{"formula": "Mo1 V1", "sg": "Pm-3m", "xc": "LDA", "B0 [GPa]": 258}
{"formula": "TaNb3Rh4In2", "sg": "Amm2", "xc": "PET-OMat-S (machine-learned potential)", "B0 [GPa]": 142}
{"formula": "GaAlB2N4", "sg": "Amm2", "xc": "PET-OMAD-S (machine-learned potential)", "B0 [GPa]": 260}
{"formula": "Au1 Cu1 Mg1 Sc1", "sg": "F-43m", "xc": "PBEsol", "B0 [GPa]": 99}
{"formula": "ScInAl2N4", "sg": "I-4", "xc": "PET-OMAD-S (machine-learned potential)", "B0 [GPa]": 164}
{"formula": "Mg1 N1 Y3", "sg": "Pm-3m", "xc": "PBEsol", "B0 [GPa]": 77}
{"formula": "F6 Sc1 Zr1", "sg": "Fm-3m", "xc": "HSE06", "B0 [GPa]": 93}
{"formula": "Cu1 Hf1 Rh2", "sg": "P4/mmm", "xc": "LDA", "B0 [GPa]": 232}
{"formula": "C1 Si1 Y3", "sg": "Pm-3m", "xc": "HSE06", "B0 [GPa]": 91}
{"formula": "Al2 Rh1 Ti1", "sg": "P-6m2", "xc": "PET-OMAD-S (machine-learned potential)", "B0 [GPa]": 124}
{"formula": "As1 Au2 P1 Sr2", "sg": "P-6m2", "xc": "PET-OMat-S (machine-learned potential)", "B0 [GPa]": 59}
{"formula": "Ge3 Ru1 Y1", "sg": "I4mm", "xc": "PET-MAD-S 1.6 (machine-learned potential)", "B0 [GPa]": 100}